First-principles data

According to r2SCAN, WInO4 (P2_1/c, No. 14) (uniaxial strain ε = -3.6% along [100]) has a longest O bond length in the first coordination shell of 2.170 Å and a mean lateral strain ε_lat of 1.224 %.

According to r2SCAN+D3(BJ), CuAgAl2C2O2Cl8 (P1, No. 1) (uniaxial strain ε = +0.75% along [010]) has a longest O bond length in the first coordination shell of 1.131 Å and a mean lateral strain ε_lat of -0.185 %.

At the r2SCAN level, SnSiO4 (Cmmm) (+1% uniaxial strain along [001]) shows a longest O bond length in the first coordination shell of 2.280 Å and a mean lateral strain ε_lat of -0.295 %.

At the r2SCAN level, ordered Mg0.25Zn0.75O (Cmmm, No. 65) (uniaxial strain ε = -1.6% along [100]) shows a longest O bond length in the first coordination shell of 2.175 Å and a mean lateral strain ε_lat of 0.485 %.

According to r2SCAN, Cs2KNaOI2 (Immm, No. 71) (+2.4% (001) biaxial strain) has a longest O bond length in the first coordination shell of 2.480 Å and a relative change in the (001) interplanar spacing of -0.854 %.

According to HSE06, SnSe2O6 (P2_1/c, No. 14) (-2.4% (100) biaxial strain) has a longest O bond length in the first coordination shell of 1.703 Å and a relative change in the (100) interplanar spacing of 1.602 %.

At the r2SCAN level, Rh2O3(II)-type Ga2O3 shows a longest O bond length in the first coordination shell of 2.130 Å.

At the r2SCAN level, B-V2O5 (+3% (010) biaxial strain) shows a longest O bond length in the first coordination shell of 1.807 Å and a relative change in the (010) interplanar spacing of -2.169 %.

At the HSE06 level, AlBiO3 (C2/m, No. 12) (-1% (001) biaxial strain) shows a longest O bond length in the first coordination shell of 2.070 Å and a relative change in the (001) interplanar spacing of 0.961 %.

According to r2SCAN, HfGeO4 (Cmmm) (+2% biaxial strain in the (001) plane) has a longest O bond length in the first coordination shell of 2.136 Å and a relative change in the (001) interplanar spacing of -1.170 %.

At the HSE06 level, SrGa4O7 (C2/c, No. 15) (uniaxial strain ε = +0.8% along [001]) shows a longest O bond length in the first coordination shell of 1.889 Å and a mean lateral strain ε_lat of -0.218 %.

At the HSE06 level, Ca3GeO (Imma) (+1.5% biaxial strain in the (001) plane) shows a longest O bond length in the first coordination shell of 2.403 Å and a relative change in the (001) interplanar spacing of -0.624 %.

At the HSE06 level, InVO4 (Cmcm) shows a longest O bond length in the first coordination shell of 1.766 Å.

According to HSE06, wolframite-type NiMoO4 (P2/c) (+2.4% uniaxial strain along [100]) (remark: not the ground state) has a longest O bond length in the first coordination shell of 2.154 Å and a mean lateral strain ε_lat of -0.720 %.

At the HSE06 level, orthorhombic tridymite (SiO2) (C222_1, No. 20) (uniaxial strain ε = -2% along [001]) shows a longest O bond length in the first coordination shell of 1.611 Å.

At the HSE06 level, WO3 (Pbcm) shows a longest O bond length in the first coordination shell of 1.886 Å.

According to r2SCAN, Ca2InSbO6 (C2/m, No. 12) (+1.6% (100) biaxial strain) has a longest O bond length in the first coordination shell of 2.447 Å and a relative change in the (100) interplanar spacing of -1.187 %.

At the r2SCAN level, Ru2CuPtO8 (Immm, No. 71) shows a longest O bond length in the first coordination shell of 2.025 Å.

At the r2SCAN level, Na3LiSr2O4 (Cm) (+2% biaxial strain in the (100) plane) shows a longest O bond length in the first coordination shell of 2.644 Å and a relative change in the (100) interplanar spacing of -2.038 %.

According to r2SCAN, AgMnO2 (C2/m, No. 12) (-2% (100) biaxial strain) (remark: not the ground state) has a longest O bond length in the first coordination shell of 2.276 Å.

According to PBEsol, Gd2Si2O7 (C2/m, No. 12) (-0.75% (100) biaxial strain) has a longest O bond length in the first coordination shell of 1.647 Å and a relative change in the (100) interplanar spacing of 0.650 %.

At the r2SCAN level, CdSnO3 (P2_1/m, No. 11) (uniaxial strain ε = -0.75% along [010]) shows a longest O bond length in the first coordination shell of 2.268 Å and a mean lateral strain ε_lat of 0.183 %.

According to r2SCAN, Ba2BiSbO6 (C2/m) (+1% uniaxial strain along [100]) has a longest O bond length in the first coordination shell of 2.006 Å and a mean lateral strain ε_lat of -0.284 %.

According to HSE06, Ca4Bi6O13 (Amm2, No. 38) (P = 20 GPa) has a longest O bond length in the first coordination shell of 2.397 Å and a change in cell volume of -17.26 %.

According to HSE06, SnO2 (Pbca, No. 61) (+1.5% (001) biaxial strain) (remark: doubtful: the result may have an error that comes from the set-up or the analysis) has a longest O bond length in the first coordination shell of 2.574 Å.

According to r2SCAN, TiO2(B) (uniaxial strain ε = +0.5% along [010]) has a longest O bond length in the first coordination shell of 2.128 Å and a mean lateral strain ε_lat of -0.149 %.

At the r2SCAN level, ordered Mg0.75Zn0.25O (C2/m, No. 12) (+0.75% (100) biaxial strain) shows a longest O bond length in the first coordination shell of 2.145 Å and a relative change in the (100) interplanar spacing of -0.341 %.

At the r2SCAN level, scrutinyite (PbO2) shows a longest O bond length in the first coordination shell of 2.235 Å.

According to HSE06+D3, N2O (Pnma, No. 62) (P = 4 GPa) has a longest O bond length in the first coordination shell of 1.185 Å and a change in cell volume of -22.98 %.

According to r2SCAN, Sc4TiO8 (C2/m) (-1.5% biaxial strain in the (010) plane) has a longest O bond length in the first coordination shell of 2.370 Å and a relative change in the (010) interplanar spacing of 0.770 %.

According to r2SCAN, Y6C2NO3 (C2/m) (at 6 GPa) has a longest O bond length in the first coordination shell of 2.459 Å and a change in cell volume of -3.678 %.

According to r2SCAN, BaZnO2 (Cmcm, No. 63) (+2% (010) biaxial strain) has a longest O bond length in the first coordination shell of 2.029 Å and a relative change in the (010) interplanar spacing of -1.410 %.